r2SCAN+rVV10 gives a single Sb adatom at an A step (with a square microfacet) of Al(111) a distance to the nearest Al atom (at the step's foot) of 2.75 Å and a magnitude of its Hirshfeld spin moment (at the step's foot) of 0.00 μB.